Computed values

When Sn-doped InGaZnO4 (R3m, 6.25% of In sites, 7.7×10²⁰ cm⁻³) (Ga/Zn layer-ordered crystal, periodic neutral dopants, pristine r2SCAN cell, no SOC) is calculated with LAK on r2SCAN geometries (remark: not checked against measurements), the calculated host bandgap before doping is 1.978 eV.
When Ge (Fd-3m) with Tl on 1.56% of the Ge sites (6.8×10²⁰ cm⁻³) (periodic array of neutral dopants, at the undoped r2SCAN lattice, no spin-orbit coupling, conduction band edge taken at L) is calculated with HSE06 on r2SCAN geometries (remark: not checked against measurements; the band edge that is followed isn't the host's outermost in this method), the calculated host bandgap before doping is 0.734 eV.
We ran HSE06 on r2SCAN geometries on Ge (Fd-3m) with Ga on 1.56% of the Ge sites (6.8×10²⁰ cm⁻³) (periodic array of neutral dopants, at the undoped r2SCAN lattice, no spin-orbit coupling, conduction band edge taken at L) (remark: not checked against measurements; the band edge that is followed isn't the host's outermost in this method) and found that its calculated host bandgap before doping is 0.734 eV.
We ran HSE06 on r2SCAN geometries on heavily tungsten-doped In2O3 (Ia-3) with 6.25% indium-site substitution (1.9×10²¹ cm⁻³) (dopants: neutral and periodic, site neighbors: 6 O, lattice: undoped r2SCAN, site symmetry: 2, SOC: off) (remark: not checked against measurements) and found that its calculated host bandgap before doping is 2.587 eV.
We ran TASK on r2SCAN geometries on the Ia-3 phase of In2O3 with antimony incorporated at 3.12% of its indium sites (9.5×10²⁰ dopants per cm³) (dopants: neutral and periodic, site neighbors: 6 O, lattice: undoped r2SCAN, site symmetry: -3, SOC: off) (remark: not checked against measurements) and found that its calculated host bandgap before doping is 2.672 eV.
We ran r²SCAN on Al-doped ZnO (P63mc, 2.78% of Zn sites substituted, 1.2×10²¹ cm⁻³) (periodic dopants in charge state q = 0, undoped lattice parameters from r2SCAN, w/o SOC) (remark: not checked against measurements) and found that its calculated host bandgap before doping is 1.232 eV.
When 4H-SiC (P63mc) with Sb on 6.25% of the Si sites (3.0×10²¹ cm⁻³) (periodic array of neutral dopants, site beside 4 C (quasi-cubic), at the undoped r2SCAN lattice, site symmetry 3m, no spin-orbit coupling) is calculated with HSE06 on r2SCAN geometries (remark: not checked against measurements), the calculated host bandgap before doping is 3.137 eV.
When 4H-SiC (P63mc) with B on 1.56% of the Si sites (7.6×10²⁰ cm⁻³) (periodic array of neutral dopants, site beside 4 C (hexagonal), at the undoped r2SCAN lattice, site symmetry 3m, no spin-orbit coupling) is calculated with LAK on r2SCAN geometries (remark: not checked against measurements), the calculated host bandgap before doping is 3.008 eV.
When Si3Ge (P-4m2) with As on 4.17% of the Si sites (1.5×10²¹ cm⁻³) (ordered alloy, periodic array of neutral dopants, site beside 2 Si and 2 Ge, at the undoped r2SCAN lattice, site symmetry mm2, no spin-orbit coupling) is calculated with LAK on r2SCAN geometries (remark: not checked against measurements), the calculated host bandgap before doping is 0.929 eV.
We ran TASK on r2SCAN geometries on GaN (space group P63mc) with 2.08% S occupancy of the N sites (9.2×10²⁰ S atoms per cm³) (periodic dopants in charge state q = 0, undoped lattice parameters from r2SCAN, w/o SOC) (remark: not checked against measurements) and found that its calculated host bandgap before doping is 2.979 eV.
When 2H-MoS2 (P63/mmc) doped on the S site to Br/(Br + S) = 6.25% (2.3×10²¹ cm⁻³) (bulk layered structure, periodically repeated neutral impurities, r2SCAN+rVV10 lattice of the pure host, spin-orbit coupling not included) is calculated with HSE06 on r2SCAN+rVV10 geometries (remark: not checked against measurements), the calculated host bandgap before doping is 1.489 eV.
When germanium (space group Fd-3m) substitutionally doped with aluminum to 2.0×10²⁰ atoms/cm³ (0.463 atomic percent) (periodically doped with neutral impurities, r2SCAN cell parameters from before doping, excluding SOC, CB edge read at the L point) is calculated with TASK on r2SCAN geometries (remark: not checked against measurements; the band edge that is followed isn't the host's outermost in this method), the calculated host bandgap before doping is 0.785 eV.
We ran TASK on r2SCAN geometries on Si3Ge:Bi (P-4m2, 12.5% of Ge sites, [Bi] = 1.5×10²¹ cm⁻³) (ordered alloy, periodic dopants in charge state q = 0, undoped lattice parameters from r2SCAN, w/o SOC) (remark: not checked against measurements) and found that its calculated host bandgap before doping is 0.756 eV.
When silicon (space group Fd-3m) substitutionally doped with gallium to 3.9×10²⁰ atoms/cm³ (0.781 atomic percent) (periodic dopants in charge state q = 0, undoped lattice parameters from r2SCAN, w/o SOC) is calculated with TASK on r2SCAN geometries (remark: not checked against measurements), the calculated host bandgap before doping is 1.024 eV.
When InGaZnO4 (R3m) with Hf on 6.25% of the Ga sites (7.7×10²⁰ cm⁻³) (crystal with Ga and Zn in separate layers, periodic array of neutral dopants, at the undoped r2SCAN lattice, no spin-orbit coupling) is calculated with TASK on r2SCAN geometries (remark: not checked against measurements), the calculated host bandgap before doping is 2.672 eV.
When B-doped Si3Ge (P-4m2, 1.56% of Ge sites substituted, 1.9×10²⁰ cm⁻³) (ordered alloy, periodic dopants in charge state q = 0, undoped lattice parameters from r2SCAN, w/o SOC) is calculated with LAK on r2SCAN geometries (remark: not checked against measurements), the calculated host bandgap before doping is 0.929 eV.